DFT results

2×2-reconstructed GaN(0001) surface with N adatoms and H coverage, neutral As atom on N's site, 1.05 nm² surface cell
functional: RPBE//r²SCAN+rVV10
remark: r2SCAN+rVV10 missed its lab check
segregation energy from the sixth atomic layer to an adatom's place (negative if favourable): -3.15 eV
segregation energy from the sixth atomic layer to the second atomic layer, negative if favourable: -3.39 eV
segregation energy to the 4th atomic layer from the 6th (negative = energetically favored): -0.29 eV